DFT results

Within r2SCAN+rVV10//rev-vdW-DF2, the reaction W(CH3)6(g) + 4 SiH3Cl(g) → WSi2(s) + 2 SiCl2(g) + 6 H2(g) + 6 CH3(g) (remark: this method missed its lab check, putting depositions too far uphill) is found to have an E_elec(products) − E_elec(reactants) of 8.55 eV, a Gibbs free energy of reaction at 200 °C and 1 bar partial pressure of each gas of 1.84 eV, a Gibbs free energy of reaction at 300 °C and 1 bar partial pressure of each gas of 0.63 eV and a Gibbs free energy of reaction at 400 °C and 1 bar partial pressure of each gas of -0.59 eV.
monoclinic P21/c ZrO2 with 6.25% cation-site Gd doping and 1.56% of O sites vacant for charge compensation (in-plane cell vectors of the polar phase's (001) plane scaled by 0% biaxial strain, own orientation of lowest energy, one special quasi-random Zr30Gd2O63 cell) was studied in r2SCAN+rVV10, where its average Bader charge per Gd atom equals 2.20 e, its average Bader charge per Zr atom equals 2.68 e and its average Bader charge per O atom equals -1.34 e.